We ran PBEsol on Cl_Si at the CoSi2(111) (Si-terminated)/TaN(0001) (WC-type, N-terminated) coincidence interface (solute coverage 1 atom per 0.86 nm², 7:12 coincidence cell, 10.9° rotation, TaN strained -2.2% and -2.2%) (remark: not checked against measurements; an idealized interface, with no sites tried inside the TaN; a lower structure may exist; the clean interface may be only metastable) and found that its energy change on moving the solute from a substitutional site in bulk CoSi2 to the most stable segregation site is -0.94 eV. When substitutional Sb on the Si site at the Si-terminated CoSi2(111)/Ti(0001) coincidence interface (most open Si lattice site, one substitutional solute per 0.86 nm² of interface, 7:12 surface-cell coincidence, 10.9° rotation between lattices, Ti strain -2.2% / -2.2%) is calculated with r2SCAN (remark: not checked against measurements; an idealized interface, with no sites tried inside the Ti; the partner has distorted; the host has moments that may be an artifact; the interface was relaxed in a higher electronic state), the segregation energy E_seg (zero: solute substituting in bulk CoSi2, negative: bound) is 0.06 eV.